Relaxed structures from a DFT study of an N vacancy near the interface of Si3N4 on GaN(1-100)

They can include metastable forms and reference structures, such as a clean host or a free molecule. Learned potentials proposed many of the starting structures, and made any amorphous part.

A periodic cell (Ga80H18N149Si50, charge -4, net moment 1 μB), relaxed in r2SCAN:
297
Lattice="12.7344 0 0 0 10.3688 0 -0.7444 -0.0573 24.4299" pbc="T T T"
Ga 4.691 2.414 0.273
Ga 7.784 2.582 0.443
N 4.657 4.604 0.526
Ga 10.983 2.42 0.577
N 1.359 9.452 0.573
N 10.829 4.45 0.741
N 7.713 4.599 0.684
N 1.265 5.013 0.695
N 10.824 9.669 0.67
N 4.828 9.609 0.786
Ga 1.224 7.532 0.853
Ga 4.568 7.713 0.908
Ga 10.825 7.729 0.937
Ga 2.473 2.119 0.971
Ga 7.714 7.725 0.957
N 7.792 9.657 0.968
N 6.247 1.988 1.527
N 9.305 1.956 1.532
Ga 2.946 5.053 1.548
Ga 12.581 10.331 1.495
Ga 3.023 10.269 1.649
Ga 9.374 0.025 1.724
N 12.39 1.827 1.651
Ga 6.121 5.147 1.678
Ga 9.286 5.13 1.731
Ga 12.439 5.137 1.707
N 2.943 7.079 1.727
Ga 6.212 0.058 1.755
N 6.135 7.072 1.842
N 9.267 7.067 1.878
N 12.351 7.1 1.875
Ga 2.783 2.608 3.321
Ga 9.303 2.548 3.43
Ga 12.48 2.501 3.408
Ga 6.103 2.568 3.395
N 12.509 9.701 3.446
N 6.114 4.508 3.504
N 9.286 4.493 3.546
N 12.466 4.47 3.526
N 2.943 4.586 3.498
Ga 2.923 7.681 3.542
N 2.957 9.613 3.525
N 9.339 9.715 3.549
Ga 6.114 7.769 3.607
Ga 9.299 7.752 3.64
Ga 12.46 7.767 3.618
N 6.144 9.731 3.572
N 4.477 1.949 4.319
Ga 4.502 -0.004 4.4
Ga 7.737 -0.005 4.446
N 7.702 1.941 4.391
N 10.869 1.928 4.428
Ga 1.338 5.144 4.407
Ga 4.516 5.158 4.42
Ga 7.693 5.154 4.444
Ga 1.364 10.34 4.369
Ga 10.955 10.357 4.409
N 1.298 1.912 4.455
Ga 10.896 5.132 4.452
N 1.321 7.09 4.491
N 4.532 7.105 4.498
N 7.698 7.107 4.529
N 10.877 7.089 4.545
Ga 4.515 2.567 6.184
Ga 7.711 2.568 6.239
N 1.351 9.697 6.249
Ga 1.336 2.557 6.252
Ga 10.897 2.552 6.258
N 1.349 4.511 6.279
N 4.534 4.517 6.274
N 7.703 4.518 6.288
N 10.887 4.504 6.307
Ga 1.344 7.745 6.29
Ga 10.886 7.741 6.338
Ga 4.521 7.766 6.295
Ga 7.701 7.753 6.331
N 4.526 9.722 6.261
N 7.73 9.708 6.277
N 10.927 9.697 6.27
Ga 6.122 -0.005 7.143
Ga 2.929 -0.017 7.163
N 2.946 1.937 7.186
N 6.11 1.947 7.177
N 9.3 1.926 7.202
N 12.488 1.916 7.222
Ga 9.29 5.143 7.215
Ga 12.495 5.136 7.195
Ga 2.944 5.154 7.187
Ga 6.112 5.159 7.206
N 2.936 7.11 7.219
N 6.105 7.115 7.243
N 12.489 7.091 7.228
Ga -0.217 10.335 7.182
Ga 9.33 10.342 7.16
N 9.283 7.097 7.253
Ga 2.965 2.585 9.019
Ga 6.133 2.592 9.031
Ga 9.317 2.554 9.042
N -0.23 4.488 9.047
Ga -0.258 7.727 9.038
Ga 2.936 7.758 9.031
N -0.201 9.68 9.035
N 2.944 9.713 9.013
N 6.133 9.727 8.969
N 9.326 9.682 8.986
Ga -0.218 2.536 9.054
N 2.968 4.535 9.053
N 6.128 4.537 9.06
N 9.275 4.503 9.069
Ga 9.268 7.728 9.072
Ga 6.115 7.771 9.06
Ga 4.549 0.036 9.86
Ga 7.734 -0.015 9.86
Ga 10.892 5.095 9.947
N 10.873 7.048 9.948
N 1.337 7.092 9.949
Ga 10.917 10.292 9.903
N 1.401 1.911 9.997
N 7.73 1.945 9.991
N 10.92 1.876 9.982
N 4.537 1.993 10.005
Ga 1.363 5.132 9.957
Ga 4.558 5.177 10.005
Ga 7.691 5.156 10.035
N 4.518 7.13 9.983
N 7.675 7.108 10.043
Ga 1.381 10.326 9.986
N 7.743 9.689 11.639
N 4.601 9.786 11.644
Ga 1.285 7.739 11.744
N 10.936 9.59 11.694
Ga 1.457 2.529 11.832
Ga 10.96 2.46 11.824
Ga 7.784 2.601 11.841
N 10.892 4.404 11.763
N 1.395 4.476 11.794
Ga 10.823 7.647 11.761
Ga 4.477 7.826 11.773
Ga 4.545 2.678 11.857
N 4.598 4.628 11.887
N 7.648 4.553 11.909
Ga 7.636 7.761 11.889
N 1.42 9.695 11.862
Ga 6.211 0.058 12.54
N 6.159 1.978 12.647
N -0.313 6.968 12.65
Ga 9.345 10.149 12.613
Ga -0.245 4.965 12.711
N 2.842 7.11 12.713
Ga -0.241 10.254 12.744
Ga 3.125 -0.027 12.768
N 9.372 1.733 12.799
N -0.1 1.858 12.762
Ga 9.32 4.96 12.784
Ga 2.935 5.17 12.765
N 9.262 6.944 12.778
N 5.986 7.388 12.947
N 3.026 1.931 13.002
Ga 6.111 5.306 13.041
H 6.152 2.164 13.652
H 11.969 9.895 14.139
Si 2.665 7.993 14.231
N 3.835 9.179 14.157
N 8.963 9.206 14.21
Si -0.302 7.427 14.313
N 9.305 3.888 14.378
N -0.297 4.049 14.362
N 3.159 4.355 14.427
Si 9.274 7.547 14.448
Si 5.448 8.562 14.359
N 6.364 9.983 14.375
Si 9.578 2.195 14.507
Si -0.103 2.386 14.468
N 1.053 8.458 14.63
Si 2.903 2.666 14.661
N 6.017 4.996 15.005
N 10.877 7.522 14.982
N 11.165 1.787 15.134
Si 7.872 10.049 15.182
N 1.396 2.151 15.419
N 0.286 6.296 15.439
Si 4.469 4.428 15.535
N 8.427 6.324 15.506
H 11.17 0.87 15.565
N 8.583 1.236 15.625
N 2.877 7.151 15.69
N 4.255 2.661 15.827
N 5.573 7.578 15.758
Si 9.192 4.686 15.864
Si -0.343 4.823 15.864
Si 6.76 6.305 16.041
H 10.931 7.298 15.969
Si 1.279 7.453 16.104
H 7.336 3.521 16.474
N 10.791 4.851 16.519
N 7.692 9.04 16.536
Si 4.191 7.121 16.699
H 6.716 8.806 16.691
N 2.238 0.108 16.899
N 8.267 3.561 16.889
N 4.257 5.378 16.994
H 1.6 4.876 17.129
Si 1.627 1.755 17.168
Si 8.674 1.885 17.299
N 0.662 4.506 17.251
Si 4.42 2.242 17.491
H 9.928 9.747 17.528
N 0.817 8.025 17.584
N 6.615 6.246 17.895
Si 8.559 9.453 17.927
Si 1.054 9.726 17.871
N 12.059 9.951 17.94
N 4.805 0.59 18.003
Si 10.888 5.338 18.131
N 3.844 8.1 18.083
Si 3.443 9.846 18.109
N 2.853 2.498 18.19
N 5.637 3.291 18.216
N 7.774 0.654 18.277
N 0.249 2.003 18.291
N 10.123 2.119 18.271
Si 5.365 5.086 18.26
N 10.937 7.033 18.305
Si 12.107 8.214 18.49
Si 11.515 1.045 18.726
Si 0.405 3.707 18.758
H 2.329 6.207 18.858
N 8.495 8.063 18.936
Si 6.24 0.263 18.995
N 9.358 5.129 18.971
N 11.601 4.222 19.245
N 2.105 9.881 19.25
Si 6.893 7.495 19.264
Si 9.996 3.518 19.426
Si 9.567 6.833 19.402
Si 3.416 6.999 19.427
N 6.073 8.991 19.369
N 4.743 5.829 19.712
Si 5.847 2.761 19.888
Si 2.764 2.868 19.944
N 1.59 4.171 19.944
H 7.565 4.343 19.865
N -0.116 8.382 20.086
H 5.41 8.932 20.141
N 11.053 0.454 20.356
N 6.079 1.158 20.453
N 4.362 3.234 20.483
N 7.024 3.81 20.547
Si 1.509 8.976 20.557
N 2.845 7.856 20.804
N 9.5 2.83 20.932
H -0.587 3.317 21.024
N 10.011 6.88 21.007
N 6.922 7.183 20.97
Si 4.765 4.766 21.123
N 2.164 1.877 21.178
H 10.691 6.148 21.246
Si 11.886 9.508 21.185
H 6.934 6.217 21.258
Si 1.742 4.973 21.533
H 2.904 1.35 21.639
Si 10.652 1.7 21.585
N -0.593 2.49 21.605
N 0.69 9.817 21.825
Si 8.062 3.221 21.872
N 3.352 5.115 21.912
Si 5.96 0.951 22.242
Si 0.959 2.346 22.347
N 1.194 6.437 22.347
Si 9.792 7.814 22.39
Si 6.963 8.232 22.425
H 11.571 3.952 22.484
Si 2.623 7.512 22.511
N 10.979 9.045 22.522
N 5.616 4.862 22.644
N 8.523 9.015 22.597
N 5.781 9.531 22.587
N 1.148 3.978 22.737
N 8.461 4.598 22.834
N 11.429 4.913 22.802
N 7.162 2.077 22.863
N 2.687 9.211 23.076
N 4.518 1.208 23.162
N 10.129 1.301 23.185
Si 4.118 5.338 23.432
Si 9.834 10.007 23.387
Si 1.192 10.057 23.447
Si 0.286 5.318 23.458
Si 7.015 5.321 23.517
Si 4.223 9.894 23.492
Si 9.953 5.155 23.585
N 3.814 6.98 23.595
N 6.908 7.016 23.639
N 1.005 1.351 23.706
N 9.849 6.816 23.738
H -0.22 7.024 23.911
H 6.993 9.859 24.413

A periodic cell (Ga80H18N149Si50, charge -3), relaxed in r2SCAN:
297
Lattice="12.7344 0 0 0 10.3688 0 -0.7444 -0.0573 24.4299" pbc="T T T"
Ga 4.692 2.416 0.272
Ga 7.785 2.581 0.442
N 4.658 4.6 0.526
Ga 10.984 2.418 0.574
N 1.362 9.453 0.577
N 10.831 4.448 0.744
N 7.713 4.597 0.686
N 1.267 5.004 0.695
N 10.826 9.668 0.672
N 4.824 9.609 0.79
Ga 1.225 7.534 0.852
Ga 4.568 7.712 0.906
Ga 10.827 7.727 0.935
Ga 2.473 2.118 0.965
Ga 7.715 7.723 0.955
N 7.791 9.656 0.972
N 6.247 1.988 1.532
N 9.306 1.955 1.536
Ga 2.947 5.053 1.546
Ga 12.583 10.331 1.492
Ga 3.023 10.267 1.647
Ga 9.375 0.024 1.723
N 12.391 1.826 1.655
Ga 6.121 5.146 1.675
Ga 9.288 5.129 1.73
Ga 12.44 5.135 1.705
N 2.944 7.077 1.731
Ga 6.212 0.057 1.754
N 6.135 7.071 1.844
N 9.269 7.066 1.88
N 12.353 7.098 1.877
Ga 2.784 2.608 3.318
Ga 9.305 2.548 3.429
Ga 12.481 2.502 3.407
Ga 6.104 2.569 3.395
N 6.115 4.509 3.508
N 9.287 4.493 3.55
N 12.466 4.471 3.532
N 2.943 4.585 3.503
Ga 2.924 7.681 3.542
N 2.957 9.613 3.531
N 12.51 9.7 3.451
Ga 6.115 7.77 3.605
Ga 9.3 7.752 3.638
Ga 12.46 7.767 3.617
N 6.144 9.732 3.576
N 9.34 9.716 3.554
N 4.48 1.951 4.328
Ga 4.502 -0.003 4.398
Ga 7.738 -0.003 4.444
Ga 10.956 -0.011 4.407
N 7.702 1.943 4.399
N 10.869 1.929 4.434
Ga 1.339 5.145 4.406
Ga 4.517 5.16 4.419
Ga 7.694 5.155 4.441
Ga 1.365 10.341 4.367
N 1.299 1.912 4.46
Ga 10.896 5.134 4.451
N 1.322 7.091 4.496
N 4.534 7.107 4.503
N 7.699 7.109 4.532
N 10.877 7.089 4.549
Ga 4.516 2.571 6.184
Ga 7.711 2.572 6.239
Ga 1.336 2.56 6.251
Ga 10.898 2.555 6.258
N 1.349 4.514 6.286
N 4.535 4.52 6.28
N 7.703 4.521 6.293
N 10.887 4.508 6.313
Ga 1.345 7.749 6.289
Ga 10.887 7.745 6.337
Ga 4.522 7.77 6.293
Ga 7.701 7.757 6.328
N 1.351 9.7 6.255
N 4.526 9.726 6.267
N 7.731 9.712 6.281
N 10.927 9.701 6.275
Ga 6.123 -0.001 7.141
Ga 2.928 -0.013 7.16
N 2.947 1.941 7.191
N 9.299 1.93 7.207
N 12.488 1.921 7.229
N 6.111 1.952 7.187
Ga 9.289 5.148 7.214
Ga 12.495 5.141 7.194
Ga 2.945 5.159 7.186
Ga 6.113 5.165 7.204
N 2.936 7.114 7.224
N 6.107 7.122 7.248
N 12.488 7.096 7.232
Ga -0.217 10.339 7.181
Ga 9.33 10.346 7.159
N 9.283 7.101 7.257
Ga 2.965 2.591 9.016
Ga 6.133 2.6 9.034
Ga 9.317 2.56 9.041
N -0.231 4.495 9.05
Ga -0.259 7.733 9.037
Ga 2.936 7.764 9.03
N -0.201 9.687 9.039
N 2.944 9.719 9.015
N 6.134 9.736 8.972
N 9.325 9.689 8.988
Ga -0.22 2.543 9.055
N 2.968 4.541 9.057
N 6.128 4.544 9.062
N 9.274 4.508 9.073
Ga 9.268 7.735 9.071
Ga 6.115 7.779 9.059
Ga 4.549 0.042 9.859
Ga 7.735 -0.008 9.862
Ga 10.892 5.103 9.947
N 1.337 7.1 9.95
N 10.873 7.056 9.947
Ga 10.916 10.297 9.904
N 1.402 1.917 9.998
N 10.918 1.883 9.983
N 4.535 2.001 10.009
N 7.73 1.954 9.996
Ga 1.362 5.14 9.956
Ga 4.558 5.184 10.003
Ga 7.69 5.163 10.034
N 4.518 7.136 9.982
N 7.674 7.115 10.042
Ga 1.381 10.332 9.984
N 7.744 9.694 11.638
N 4.603 9.79 11.64
Ga 1.286 7.743 11.746
N 10.935 9.594 11.694
Ga 1.448 2.532 11.831
Ga 10.959 2.466 11.825
Ga 7.779 2.605 11.847
N 10.89 4.409 11.761
N 1.395 4.478 11.789
Ga 10.823 7.651 11.761
Ga 4.477 7.83 11.772
Ga 4.551 2.681 11.861
N 4.597 4.628 11.882
N 7.646 4.558 11.907
Ga 7.638 7.768 11.888
N 1.42 9.7 11.858
Ga 6.211 0.058 12.54
N -0.312 6.969 12.64
Ga 9.346 10.154 12.615
N 6.158 1.98 12.651
Ga -0.245 4.967 12.711
N 2.845 7.111 12.705
Ga -0.241 10.255 12.749
Ga 3.126 -0.026 12.762
N 9.367 1.743 12.788
N -0.106 1.859 12.755
Ga 9.32 4.967 12.787
Ga 2.933 5.174 12.764
N 9.261 6.949 12.77
N 5.99 7.379 12.933
N 3.023 1.935 12.982
Ga 6.108 5.305 13.04
H 6.149 2.16 13.657
N 3.835 9.179 14.144
H 11.964 9.9 14.14
Si 2.664 7.992 14.229
N 8.961 9.208 14.205
Si -0.301 7.425 14.308
N 9.301 3.892 14.371
N -0.299 4.049 14.356
N 3.159 4.353 14.417
Si 9.273 7.55 14.446
Si 5.447 8.561 14.357
N 6.363 9.98 14.369
Si 9.573 2.199 14.506
Si -0.106 2.387 14.465
N 1.052 8.458 14.617
Si 2.9 2.666 14.656
N 6.014 4.997 14.987
N 10.877 7.521 14.971
N 11.16 1.787 15.123
Si 7.871 10.05 15.181
N 1.395 2.145 15.405
N 0.29 6.293 15.427
Si 4.469 4.425 15.528
N 8.424 6.325 15.493
H 11.165 0.879 15.573
N 8.578 1.238 15.617
N 2.877 7.152 15.684
N 5.568 7.574 15.747
N 4.254 2.658 15.815
Si 9.191 4.687 15.862
Si -0.344 4.825 15.862
Si 6.76 6.308 16.037
H 10.933 7.301 15.96
Si 1.278 7.452 16.101
H 7.335 3.518 16.465
N 10.79 4.854 16.513
N 7.688 9.036 16.53
Si 4.19 7.118 16.696
H 6.71 8.821 16.695
N 2.235 0.106 16.892
N 8.266 3.561 16.879
N 4.259 5.374 16.983
H 1.601 4.872 17.124
Si 1.626 1.751 17.165
N 0.662 4.502 17.243
Si 8.672 1.884 17.299
Si 4.42 2.238 17.486
H 9.925 9.744 17.519
N 0.813 8.023 17.577
N 6.613 6.245 17.883
Si 8.558 9.45 17.924
Si 1.051 9.725 17.867
N 12.056 9.949 17.936
N 4.804 0.588 17.997
Si 10.885 5.338 18.129
N 3.843 8.097 18.077
Si 3.441 9.843 18.105
N 2.853 2.498 18.181
N 5.638 3.288 18.209
N 7.77 0.651 18.27
N 0.247 2.002 18.283
N 10.121 2.118 18.267
Si 5.367 5.082 18.254
N 10.933 7.032 18.3
Si 12.104 8.212 18.488
Si 11.513 1.043 18.725
Si 0.404 3.705 18.754
H 2.333 6.202 18.853
N 8.491 8.06 18.931
Si 6.237 0.261 18.994
N 9.355 5.128 18.967
N 11.6 4.221 19.239
N 2.104 9.877 19.244
Si 6.89 7.494 19.264
Si 9.995 3.517 19.425
Si 9.565 6.832 19.401
Si 3.418 6.996 19.426
N 6.069 8.989 19.367
N 4.749 5.829 19.705
Si 5.847 2.759 19.884
Si 2.764 2.867 19.939
N 1.59 4.169 19.939
H 7.564 4.344 19.866
N -0.117 8.381 20.083
H 5.408 8.931 20.141
N 11.053 0.453 20.355
N 6.078 1.156 20.452
N 4.361 3.234 20.476
N 7.022 3.809 20.546
Si 1.509 8.973 20.553
N 2.845 7.854 20.802
N 9.5 2.829 20.931
H -0.586 3.318 21.023
N 10.011 6.88 21.006
N 6.923 7.183 20.97
Si 4.77 4.765 21.119
N 2.164 1.872 21.17
H 10.695 6.15 21.242
Si 11.886 9.506 21.183
H 6.94 6.217 21.257
Si 1.744 4.972 21.528
H 2.903 1.341 21.627
Si 10.653 1.7 21.584
N -0.592 2.489 21.602
N 0.691 9.814 21.823
Si 8.062 3.22 21.872
N 3.356 5.12 21.905
Si 5.96 0.95 22.243
Si 0.961 2.342 22.342
N 1.194 6.433 22.347
Si 9.793 7.813 22.39
Si 6.963 8.231 22.426
H 11.572 3.947 22.485
Si 2.623 7.508 22.51
N 10.98 9.045 22.522
N 5.617 4.858 22.644
N 8.523 9.014 22.6
N 5.78 9.53 22.589
N 1.156 3.972 22.734
N 8.462 4.596 22.836
N 11.432 4.908 22.805
N 7.162 2.076 22.865
N 2.688 9.208 23.077
N 4.519 1.208 23.167
N 10.131 1.301 23.187
Si 4.119 5.337 23.428
Si 9.835 10.007 23.386
Si 1.192 10.054 23.445
Si 0.29 5.308 23.457
Si 7.015 5.32 23.516
Si 4.222 9.893 23.492
Si 9.954 5.152 23.584
N 3.812 6.977 23.597
N 6.907 7.014 23.639
N 1.005 1.349 23.703
N 9.851 6.814 23.738
H -0.212 7.025 23.912
H 6.993 9.856 24.416

A periodic cell (Ga80H18N149Si50, charge -2, net moment 1 μB), relaxed in r2SCAN:
297
Lattice="12.7344 0 0 0 10.3688 0 -0.7444 -0.0573 24.4299" pbc="T T T"
Ga 4.667 2.504 0.262
Ga 7.783 2.593 0.443
N 4.662 4.63 0.525
Ga 10.993 2.427 0.571
N 1.378 9.514 0.608
N 7.72 4.611 0.692
N 1.302 4.835 0.703
N 10.827 9.673 0.685
N 10.842 4.453 0.753
N 4.743 9.695 0.825
Ga 2.347 2.247 0.869
Ga 1.239 7.604 0.881
Ga 10.838 7.724 0.939
Ga 4.559 7.764 0.912
Ga 7.72 7.737 0.96
N 7.765 9.673 0.976
N 6.216 2.015 1.526
N 9.314 1.958 1.537
Ga 2.973 5.123 1.547
Ga 12.556 10.347 1.512
N 12.459 1.862 1.628
Ga 9.36 0.025 1.726
Ga 9.297 5.134 1.735
Ga 12.464 5.124 1.702
Ga 6.133 5.171 1.677
N 2.935 7.102 1.738
Ga 2.962 10.302 1.696
Ga 6.193 0.084 1.765
N 6.122 7.102 1.839
N 9.275 7.074 1.881
N 12.381 7.089 1.874
Ga 2.834 2.528 3.361
Ga 12.481 2.506 3.411
Ga 6.119 2.58 3.397
Ga 9.309 2.552 3.432
N 12.505 9.695 3.449
N 2.953 4.521 3.454
N 6.121 4.519 3.502
N 12.472 4.469 3.53
N 2.949 9.627 3.541
N 9.292 4.495 3.551
Ga 2.924 7.691 3.56
Ga 6.115 7.77 3.611
Ga 9.302 7.753 3.643
Ga 12.464 7.753 3.623
N 6.142 9.733 3.577
N 9.336 9.716 3.553
N 4.5 1.939 4.338
N 1.309 1.905 4.449
N 7.707 1.943 4.394
N 10.879 1.924 4.425
Ga 1.351 5.12 4.396
Ga 4.517 5.142 4.411
Ga 7.701 5.157 4.448
Ga 1.347 10.33 4.391
Ga 10.948 10.35 4.415
Ga 4.514 10.354 4.418
Ga 7.738 -0.004 4.45
Ga 10.901 5.132 4.455
N 1.333 7.072 4.494
N 4.526 7.094 4.497
N 7.698 7.109 4.53
N 10.881 7.087 4.547
Ga 4.524 2.565 6.204
Ga 7.716 2.568 6.243
Ga 10.902 2.55 6.258
Ga 1.343 2.554 6.255
N 1.359 4.506 6.273
N 4.535 4.514 6.269
N 7.705 4.517 6.291
N 10.891 4.501 6.309
Ga 1.347 7.732 6.295
Ga 10.889 7.738 6.341
Ga 4.523 7.755 6.3
Ga 7.704 7.752 6.332
N 1.35 9.687 6.257
N 4.527 9.713 6.269
N 7.731 9.708 6.28
N 10.928 9.694 6.274
Ga 6.126 -0.01 7.149
N 2.951 1.93 7.189
N 6.116 1.945 7.187
N 9.305 1.924 7.201
N 12.495 1.913 7.22
Ga 9.293 5.142 7.217
Ga 12.5 5.133 7.193
Ga 2.948 5.15 7.191
Ga 6.116 5.159 7.206
N 2.938 7.104 7.224
N 6.108 7.114 7.245
N 12.491 7.087 7.229
Ga -0.218 10.33 7.19
Ga 2.929 10.344 7.168
Ga 9.331 10.34 7.164
N 9.285 7.095 7.254
Ga 2.967 2.583 9.021
Ga 6.138 2.594 9.04
Ga 9.321 2.553 9.042
N -0.226 4.487 9.043
Ga -0.257 7.725 9.04
Ga 2.938 7.756 9.036
N -0.2 9.679 9.038
N 2.946 9.711 9.015
N 6.136 9.728 8.972
N 9.327 9.682 8.987
Ga -0.216 2.535 9.056
N 2.97 4.532 9.053
N 6.13 4.537 9.057
N 9.277 4.502 9.069
Ga 9.27 7.728 9.073
Ga 6.117 7.771 9.063
Ga 4.552 0.035 9.863
Ga 7.738 -0.015 9.866
Ga 10.896 5.096 9.947
N 10.875 7.048 9.944
N 1.339 7.092 9.948
Ga 10.917 10.29 9.908
N 1.404 1.909 9.996
N 7.734 1.948 9.994
N 10.922 1.876 9.979
N 4.538 1.993 10.007
Ga 1.365 5.132 9.957
Ga 4.562 5.177 10.006
Ga 7.693 5.156 10.035
N 4.521 7.129 9.981
N 7.677 7.108 10.04
Ga 1.382 10.324 9.988
N 7.747 9.688 11.639
N 4.605 9.783 11.64
Ga 1.288 7.736 11.747
N 10.937 9.587 11.694
Ga 1.45 2.526 11.833
Ga 10.962 2.46 11.826
Ga 7.783 2.6 11.85
N 10.892 4.402 11.758
N 1.398 4.471 11.787
Ga 10.824 7.645 11.761
Ga 4.48 7.824 11.775
Ga 4.554 2.675 11.864
N 4.6 4.622 11.88
N 7.649 4.552 11.905
Ga 7.641 7.763 11.89
N 1.422 9.694 11.858
Ga 6.215 0.053 12.542
N 6.161 1.975 12.649
N -0.31 6.963 12.637
Ga 9.348 10.149 12.618
Ga -0.243 4.962 12.71
N 2.847 7.105 12.704
N 9.37 1.738 12.789
N -0.104 1.854 12.754
Ga 9.323 4.962 12.787
Ga 2.935 5.17 12.763
N 9.262 6.945 12.768
Ga -0.239 10.249 12.751
Ga 3.128 10.338 12.764
N 5.992 7.374 12.933
N 3.026 1.931 12.981
Ga 6.112 5.301 13.04
H 6.152 2.154 13.655
N 3.837 9.174 14.144
H 11.962 9.895 14.141
Si 2.667 7.988 14.228
N 8.961 9.204 14.208
Si -0.299 7.42 14.304
N 9.302 3.889 14.371
N -0.302 4.045 14.355
N 3.162 4.351 14.416
Si 9.275 7.546 14.446
Si 5.449 8.559 14.358
N 6.365 9.977 14.37
Si 9.575 2.196 14.507
Si -0.105 2.383 14.464
N 1.054 8.454 14.615
Si 2.905 2.664 14.654
N 6.018 4.997 14.988
N 10.88 7.516 14.968
N 11.162 1.782 15.124
Si 7.872 10.048 15.184
N 1.398 2.145 15.403
N 0.292 6.289 15.424
Si 4.473 4.424 15.526
N 8.427 6.325 15.494
H 11.166 0.871 15.568
N 8.579 1.236 15.622
N 2.878 7.149 15.685
N 5.571 7.574 15.749
N 4.262 2.656 15.812
Si 9.191 4.686 15.861
Si -0.345 4.822 15.86
Si 6.763 6.31 16.036
H 10.935 7.297 15.956
Si 1.278 7.448 16.098
H 7.337 3.517 16.458
N 10.79 4.852 16.516
N 7.687 9.039 16.538
Si 4.192 7.117 16.694
H 6.708 8.819 16.697
N 2.236 0.108 16.891
N 8.264 3.562 16.881
N 4.263 5.373 16.984
H 1.602 4.871 17.12
Si 1.627 1.754 17.159
N 0.663 4.504 17.243
Si 8.668 1.886 17.3
Si 4.425 2.239 17.48
H 9.921 9.748 17.534
N 0.807 8.023 17.573
N 6.617 6.25 17.886
Si 8.552 9.454 17.932
Si 1.049 9.724 17.859
N 12.054 9.951 17.936
N 4.801 0.591 18.005
Si 10.882 5.339 18.13
N 3.844 8.098 18.077
Si 3.439 9.844 18.102
N 2.857 2.505 18.169
N 5.636 3.289 18.218
N 7.766 0.656 18.282
N 0.249 2.004 18.283
N 10.119 2.12 18.272
Si 5.372 5.086 18.251
N 10.925 7.034 18.301
Si 12.097 8.214 18.481
Si 11.513 1.046 18.721
Si 0.402 3.708 18.75
H 2.336 6.2 18.854
N 8.484 8.065 18.944
Si 6.232 0.267 19.003
N 9.353 5.129 18.973
N 11.601 4.225 19.244
N 2.098 9.87 19.24
Si 6.882 7.5 19.271
Si 9.993 3.519 19.425
Si 9.559 6.835 19.4
Si 3.419 6.999 19.421
N 6.062 8.996 19.378
N 4.759 5.841 19.703
Si 5.839 2.767 19.892
Si 2.771 2.872 19.915
N 1.595 4.171 19.936
H 7.558 4.347 19.871
N -0.127 8.375 20.081
H 5.381 8.933 20.133
N 11.052 0.454 20.358
N 6.064 1.165 20.466
N 4.354 3.251 20.49
Si 1.499 8.963 20.54
N 7.015 3.82 20.556
N 2.833 7.85 20.803
N 9.498 2.832 20.937
H -0.592 3.322 21.019
N 10.005 6.884 21.009
N 6.91 7.202 20.985
N 2.162 1.84 21.114
Si 4.783 4.783 21.117
H 10.703 6.165 21.234
Si 11.878 9.503 21.179
H 6.946 6.237 21.275
Si 1.764 4.975 21.514
H 2.89 1.285 21.556
Si 10.651 1.7 21.582
N -0.59 2.491 21.596
N 0.686 9.801 21.821
Si 8.062 3.229 21.875
N 3.372 5.178 21.9
Si 5.945 0.975 22.255
Si 0.979 2.32 22.283
N 1.195 6.41 22.371
Si 9.791 7.817 22.394
Si 6.954 8.249 22.436
H 11.584 3.919 22.503
Si 2.628 7.498 22.506
N 10.982 9.048 22.532
N 8.522 9.022 22.616
N 5.767 9.557 22.627
N 1.206 3.938 22.709
N 5.626 4.873 22.651
N 8.475 4.602 22.844
N 11.462 4.88 22.837
N 7.155 2.091 22.877
N 2.685 9.206 23.084
N 4.495 1.244 23.183
N 10.14 1.307 23.195
Si 4.138 5.373 23.426
Si 1.197 10.046 23.428
Si 9.835 10.012 23.391
Si 0.333 5.235 23.466
Si 7.029 5.332 23.52
Si 4.198 9.932 23.503
Si 9.973 5.152 23.589
N 3.822 7.009 23.614
N 6.914 7.027 23.648
N 1.033 1.341 23.665
N 9.877 6.815 23.74
H -0.106 6.985 23.97
H 6.971 9.872 24.42
